Calculated properties

Within LDA, a 2D sheet of Sc2F3Br3 [R3, rhombohedral] (5 layers) (remark: doubtful) is found to have an ionization potential of 3.86 eV. Within LDA, a slab model of the (110) surface of CsI (about 10 Å thick, with K for the outermost Cs) is found to have an ionization potential of 5.09 eV. CaMgH4(001) [P2_1/m, monoclinic] (12.0 Å film) was studied in PBE, where its ionization potential equals 4.93 eV. 2H delafossite AuAlO2(10-10) (7.6 Å film) was studied in HSE06@PBE, where its ionization potential equals 5.31 eV. ordered Hf0.5Ti0.5O2(010) [P2_1/m, monoclinic] (7.7 Å film) was studied in HSE06, where its ionization potential equals 8.51 eV. A 2D sheet of Sn3SSe5 [Cm, monoclinic] (1 layer) was studied in LDA (remark: doubtful), where its ionization potential equals 6.15 eV. Within SCAN, a 2D sheet of ordered GaTe0.5Se0.5 [R3m, rhombohedral] (3 layers) (remark: doubtful) is found to have an ionization potential of 4.51 eV. Within HSE06, a 2D sheet of ZrSeTe is found to have an ionization potential of 5.04 eV.